r²SCAN+rVV10//rev-vdW-DF2 run on reaction Ru(cymene)(tmm)* → Ru(CH2C(CH)CH2)(cymene)* + H* on Ru(0001) precovered with 10.1 H per nm², 1.59 nm² cell, cymene: p-cymene, tmm: trimethylenemethane (remark: the same calculation in rev-vdW-DF2 missed its lab check on clean surfaces' barriers; the search may have missed a lower arrangement of the layer) finished: activation barrier relative to the adsorbed reactant = 0.28 eV
r²SCAN+rVV10//rev-vdW-DF2 run on the reaction CH3CCH3* → CH3CCH2* + H* on W(110) (remark: the same calculation in rev-vdW-DF2 missed its lab check) finished: activation barrier relative to the adsorbed reactant = 0.01 eV
optB88-vdW//rev-vdW-DF2 run on the reaction SiH4* → SiH3* + H* on Cu(111) (remark: the same calculation in rev-vdW-DF2 missed its lab check) finished: activation barrier relative to the adsorbed reactant = 0.05 eV, transition-state energy relative to the gas-phase reactant = -0.12 eV
r²SCAN+rVV10//rev-vdW-DF2 run on reaction Mo(N(CH3)2)4* → Mo(N(CH3)2)3* + N(CH3)2* on Si-terminated tetragonal MoSi2(112) (remark: the same calculation in rev-vdW-DF2 missed its lab check; the path may rise further; the barrier may be too low, as DFT didn't follow the whole path; only an estimate, as no saddle converged) finished: activation barrier relative to the adsorbed reactant = 0.39 eV, transition-state energy relative to the gas-phase reactant = -1.50 eV
optB88-vdW//rev-vdW-DF2 run on SiClCH3* → CH3* + SiCl* on the Si-terminated C49-TiSi2(021) surface (a < c < b) (remark: the same calculation in rev-vdW-DF2 missed its lab check) finished: activation barrier relative to the adsorbed reactant = 1.23 eV
rev-vdW-DF2 run on ring-opening step cyclo[C(C)CCHCHCHCH]* -> CCHCHCHCHCC* on the Mo(110) surface (remark: this method missed its lab check) finished: activation barrier relative to the adsorbed reactant = 0.92 eV
RPBE//rev-vdW-DF2 run on surface reaction CH3C(CH3)N_ads → CH3C(CH2)N_ads + H_ads on CoSi(100), Co/Si termination finished: activation barrier relative to the adsorbed reactant = 1.30 eV
rev-vdW-DF2 run on the reaction SiHCl2* → SiHCl* + Cl* on Si-terminated TaSi2(10-12) (remark: this method missed its lab check) finished: activation barrier relative to the adsorbed reactant = 0.23 eV
rev-vdW-DF2 run on the reaction cyclo[CH(O)CHCHCHCHCH]* → C6H6* + O* on Rh(111) (remark: this method missed its lab check) finished: activation barrier relative to the adsorbed reactant = 0.68 eV
RPBE//rev-vdW-DF2 run on breakdown of CCHCHC(C)C already adsorbed on iridium (211) into CCHCHCC* and adsorbed C finished: activation barrier relative to the adsorbed reactant = 1.50 eV
optB88-vdW//rev-vdW-DF2 run on *Nb(CH3)3 → *Nb(CH3)2 + *CH3 on the Si-terminated (10-12) facet of NbSi2 (remark: the same calculation in rev-vdW-DF2 missed its lab check; the surface itself rearranges; an earlier saddle may be higher; only an estimate, as no saddle converged) finished: activation barrier relative to the adsorbed reactant = 0.26 eV
RPBE//rev-vdW-DF2 run on decomposition of surface-bound CHCHC to surface-bound CCHC and hydrogen adatom on Ni(111) finished: activation barrier relative to the adsorbed reactant = 0.87 eV
rev-vdW-DF2 run on the reaction CH3C(CH2)CH2* → CH3C(CH)CH2* + H* on Si-terminated Mo3Si(110) (remark: this method missed its lab check) finished: activation barrier relative to the adsorbed reactant = 0.88 eV
optB88-vdW//rev-vdW-DF2 run on the reaction CH3NH2* → CH3NH* + H* on Al-terminated θ-CuAl2(001) (remark: the same calculation in rev-vdW-DF2 missed its lab check) finished: activation barrier relative to the adsorbed reactant = 0.89 eV, transition-state energy relative to the gas-phase reactant = -0.25 eV
r²SCAN+rVV10//rev-vdW-DF2 run on reaction Al(C2H5)(Cp)* → Al(C2H5)* + (Cp)* on Al-terminated Al3Ti(110) (remark: the same calculation in rev-vdW-DF2 missed its lab check; the saddle has no imaginary mode on a rigid slab) finished: activation barrier relative to the adsorbed reactant = 0.20 eV
RPBE//rev-vdW-DF2 run on dissociation of Al(N(CH3)2)F2* into Al(N(CH3)2)F* and F* on Al-terminated Al3Ta(110) (remark: the top lies below the separated reactants or products) finished: activation barrier relative to the adsorbed reactant = 0.67 eV, transition-state energy relative to the gas-phase reactant = -1.08 eV
optB88-vdW//rev-vdW-DF2 run on P2(ads) → 2 P(ads) on mixed-terminated (Al/Sc) Al3Sc(111) (remark: the same calculation in rev-vdW-DF2 missed its lab check) finished: activation barrier relative to the adsorbed reactant = 0.38 eV
rev-vdW-DF2 run on reaction EtCpH* → (EtCp)* + H* on Al-terminated RuAl(100), EtCpH: 1-ethylcyclopentadiene (remark: this method missed its lab check) finished: activation barrier relative to the adsorbed reactant = 0.63 eV, transition-state energy relative to the gas-phase reactant = -0.86 eV
r²SCAN+rVV10//rev-vdW-DF2 run on the reaction CHNH2* → CNH2* + H* on Si-terminated IrSi(011) (axes b < a < c) (remark: the same calculation in rev-vdW-DF2 missed its lab check) finished: activation barrier relative to the adsorbed reactant = 1.39 eV
rev-vdW-DF2 run on reaction iPr-amd* → CH3CH(CH3)NC(CH2)NCH(CH3)CH3* + H* on Ni/Si-terminated NiSi(111), iPr-amd: N,N'-diisopropylacetamidinate (remark: this method missed its lab check) finished: activation barrier relative to the adsorbed reactant = 1.34 eV
rev-vdW-DF2 run on the reaction COOH* → CO2* + H* on Ru/Si-terminated CsCl-type RuSi(110) (remark: this method missed its lab check) finished: activation barrier relative to the adsorbed reactant = 1.05 eV
optB88-vdW//rev-vdW-DF2 run on scission of surface-bound Ir(CH2CHCH2)(CO)3 into surface-bound Ir(CH2CHCH2)(CO)2 and CO on the Al/Ir termination of IrAl(110) (remark: the same calculation in rev-vdW-DF2 missed its lab check) finished: activation barrier relative to the adsorbed reactant = 0.53 eV, transition-state energy relative to the gas-phase reactant = -2.97 eV
rev-vdW-DF2 run on reaction Ni(Me-amd)* → Ni* + Me-amd* on Al/Ni-terminated NiAl(110) precovered with 5.3 Al(CH3) per nm², 0.94 nm² cell, Me-amd: N,N'-dimethylacetamidinate (remark: this method missed its lab check on clean surfaces' barriers; an adsorbed state may be short-lived; the saddle has no imaginary mode on a rigid slab) finished: activation barrier relative to the adsorbed reactant = 0.46 eV, E_a,rev (from separately adsorbed products) = 1.04 eV
optB88-vdW//rev-vdW-DF2 run on reaction TiCpCl* → TiCl* + (Cp)* on N/Ti-terminated TiN(100) (remark: the same calculation in rev-vdW-DF2 missed its lab check) finished: activation barrier relative to the adsorbed reactant = 2.04 eV
RPBE//rev-vdW-DF2 run on the reaction TaNF* → TaF* + N* on N-terminated ε-TaN(10-11) (remark: the saddle has no imaginary mode on a rigid slab) finished: activation barrier relative to the adsorbed reactant = 1.35 eV
optB88-vdW//rev-vdW-DF2 run on surface reaction C2H4_ads → CH2CH_ads + H_ads on RhAl(110), Al/Rh termination (remark: the same calculation in rev-vdW-DF2 missed its lab check) finished: activation barrier relative to the adsorbed reactant = 0.83 eV, transition-state energy relative to the gas-phase reactant = -0.20 eV
rev-vdW-DF2 run on surface reaction AlH(CH3)Br* → AlH(CH3)* + Br* on the Al-terminated γ-TiAl(110) surface (remark: this method missed its lab check) finished: activation barrier relative to the adsorbed reactant = 0.15 eV, transition-state energy relative to the gas-phase reactant = -1.68 eV
r²SCAN+rVV10//rev-vdW-DF2 run on the reaction SiH3SiH2SiH2* → SiH3SiH2* + SiH2* on Si-terminated ZrSi2(021) (axes c < a < b) (remark: the same calculation in rev-vdW-DF2 missed its lab check) finished: activation barrier relative to the adsorbed reactant = 0.71 eV
RPBE//rev-vdW-DF2 run on SiHI2(ads) → SiHI(ads) + I(ads) on Si-terminated CoSi2(111) finished: activation barrier relative to the adsorbed reactant = 0.05 eV
rev-vdW-DF2 run on the reaction Mo(CO)2* → Mo(CO)* + CO* on Mo/N-terminated β-Mo2N(001) (remark: this method missed its lab check; the surface itself rearranges; the saddle has no imaginary mode on a rigid slab) finished: activation barrier relative to the adsorbed reactant = 1.07 eV
RPBE//rev-vdW-DF2 run on surface reaction NO(ads) → N(ads) + O(ads) on Si-terminated Mo5Si3(110) finished: activation barrier relative to the adsorbed reactant = 0.31 eV
rev-vdW-DF2 run on the reaction CoCp(CO)2* → CoCp(CO)* + CO* on Co(0001) (remark: this method missed its lab check) finished: activation barrier relative to the adsorbed reactant = 0.16 eV, transition-state energy relative to the gas-phase reactant = -2.42 eV